Ca3BiCl3 [Pm-3m, cubic] by DFT-PBE => volume 31.5 Å³/atom
LiZnSi [P-6m2] by DFT (r2SCAN) => density 3.65 g/cm³, energy above competing phases 16 meV/atom, cohesive energy 2.77 eV/atom, states at Fermi level 0.15 per eV per atom
brannerite UTi2O6 by DFT (r2SCAN) => calculated band gap 0.57 eV
CaIr [Pm-3m, cubic] by DFT (r2SCAN) => density 9.95 g/cm³, cohesive energy 4.67 eV/atom, states at Fermi level 0.47 per eV per atom
Ba2NiTaO6 [R-3m, rhombohedral], compare: mixture by PBEsol against the same mixture => energy in PBEsol above the mixture of its competing phases 36 meV per atom
WNiP [P-62m, hexagonal], compare: mixture by BEEF-vdW against the same mixture => energy in BEEF-vdW above the mixture of its competing phases 31 meV per atom
Sr2MnRuO6 [P4/mmm] by DFT (r2SCAN) => formation energy -2.31 eV/atom
LaMn2Al2B [P4/mmm, tetragonal], non-spin-polarized by DFT-PBE => shear modulus 77 GPa, Young's modulus 190 GPa